Calculated properties

Calculations on Ge1 O8 Si3 (space group Cmmm) with PBEsol yield an a-axis length of 6.010 Å, a length of lattice vector b of 6.051 Å and a cell parameter along the c axis of 5.493 Å.

With PBEsol, we obtain for substitutional carbon on the nitrogen site (next to 1 In, 4 Sc and 1 Y) in In1 N4 Sc2 Y1 (space group I4/mmm) (1 in 16) an a-axis length of 4.658 Å, a cell parameter along the c axis of 9.203 Å, an average distance from the impurity site to the 6 nearest atoms of 2.331 Å and a change in average atomic volume of 0.608 %.